the metathesis reaction CoCl2 + Zn(C2H5)2 → Co(C2H5)Cl + Zn(C2H5)Cl in the gas phase was studied in collision-limit rate theory on PBE0-D3(BJ)//ωB97X-D3(BJ) (remark: not checked against measurements; no saddle was found, and the real rate may be far lower; the pair may be trapped as a complex), where its common logarithm of an upper bound on the second-order rate coefficient in cm³ molecule⁻¹ s⁻¹ at 100 °C in the infinite-pressure limit equals -9.6, its common logarithm of an upper bound on the second-order rate coefficient in cm³ molecule⁻¹ s⁻¹ at 200 °C in the infinite-pressure limit equals -9.5, its common logarithm of an upper bound on the second-order rate coefficient in cm³ molecule⁻¹ s⁻¹ at 300 °C in the infinite-pressure limit equals -9.5 and its common logarithm of an upper bound on the second-order rate coefficient in cm³ molecule⁻¹ s⁻¹ at 400 °C in the infinite-pressure limit equals -9.5.

One N2 molecule in a-SiO_x with x = 1.5 (simulation cell: Si44O66) (at one cell's bottleneck, in a ring of 8 Si and 6 O atoms, centred 2.07 Å from the nearest atom of the undisturbed glass, closest contact N to O 2.44 Å, at the transition state) was studied in r2SCAN+rVV10 (remark: the glass is a bond-switching model; the top is approximate, as no saddle converged), where its ω_harm of the guest (highest mode, fixed host) equals 2460 cm^-1, its 2nd highest harmonic vibrational wavenumber of the guest in the rigid glass equals 320 cm^-1, its 3rd highest harmonic frequency from the guest-only partial Hessian equals 260 cm^-1, its 4th highest harmonic eigenfrequency of the guest with the glass immobilised equals 240 cm^-1 and its 5th highest harmonic eigenfrequency of the guest with the glass immobilised equals 200 cm^-1.

gaseous Si(vinyl)F2 (name: difluoro(vinyl)silicon) was studied in G0W0@ωB97X-D3(BJ)//ωB97X-D3(BJ) (remark: not checked against measurements), where its ionisation energy of occupied level 1, counted from the highest, degenerate levels grouped equals 9.1 eV, its ionisation energy of occupied level 2, counted from the highest, degenerate levels grouped equals 11.3 eV, its ionisation energy of occupied level 3, counted from the highest, degenerate levels grouped equals 12.7 eV, its ionisation energy of occupied level 4, counted from the highest, degenerate levels grouped equals 13.1 eV, its ionisation energy of occupied level 5, counted from the highest, degenerate levels grouped equals 15.1 eV and its ionisation energy of occupied level 6, counted from the highest, degenerate levels grouped equals 15.3 eV.

A complex of a vacant Ga site and a Ca dopant on a Ga site in monoclinic Ga2O3 (on the Ga site with 4 O neighbours at a mean 1.84 Å and the Ga site with 6 O neighbours at a mean 2.00 Å, net spin 2 μB at charge +2 and 1 μB at charge +1, in a metastable form at charge +2 and +1) was studied in DD-r2SCAN (remark: one charge is never the lowest (negative U); the same atoms are lower as another defect; may be a broken-symmetry spin state; the host also self-traps holes; from an extrapolated curve; such barriers missed their lab check, and real ones can be far lower), where its height of the crossing point above the initial-state minimum in the configuration coordinate diagram, hole capture at q = +1 equals 0.03 eV and its Marcus activation energy for hole capture by the defect in charge state +1 equals 0.04 eV.

An O atom (bonded to 2 Si at 1.61 to 1.70 Å with an angle of 161°; 1.7 Å from the defect's centre; at the Si0.5Ge0.5/SiO2 interface at the channel's lower face) at a Si dangling bond (backed by one Ge, one O and one Si) (charge -1; at the Si0.5Ge0.5/SiO2 interface at the channel's lower face) in a stack of HfO2/SiO2 on Si0.5Ge0.5(001) strained to Si was studied in r2SCAN ΔSCF on HSE06 geometries (remark: atoms' shifts narrowly missed their lab check; one small model of the interface; the alloy is an ordered stand-in), where its O 1s CLS vs. the same atom with the defect absent equals -0.97 eV.

Within RPBE//r2SCAN+rVV10, the reaction Cu* + I* + 2 PMe3(g) → Cu vacancy + CuI(PMe3)2(g) at a top Cu atom (originally bonded to 3 I) on CuI(110) (1.52 nm² cell) (remark: not checked against measurements; includes a rearrangement of the surface; the vacancy's form may be peculiar to r2SCAN+rVV10) is found to have a total reaction energy per atom removed of -0.70 eV.

Within r2SCAN on rescaled PBEsol geometries, a suspended (111)-oriented film, 2.2 nm in thickness, of Ni (space group Fm-3m, cubic) (11 atomic layers) (remark: not checked against measurements) is found to have an energy per atom relative to the bulk crystal at 0 K of 0.125 eV per atom and an effective surface energy γ_eff at 0 K (excess energy per nominal area) of 2.11 J/m².

Cr dopant on the Si sublattice at the C-core Lomer dislocation (pure edge) in SiC (space group F-43m, cubic) (Burgers vector 1/2⟨110⟩, line along ⟨110⟩, glide plane (001), core structure: 5/7 ring, one defect per 12.3 Å of line) was studied in r2SCAN (remark: not checked against measurements; the crystal between the cell's cores is strongly sheared), where its (0/-1) transition level above the bulk valence band maximum for the defect at the dislocation core equals 1.25 eV and its +1/0 charge-state transition energy in the bulk crystal, away from the dislocation, referenced to the bulk valence band edge equals 0.07 eV.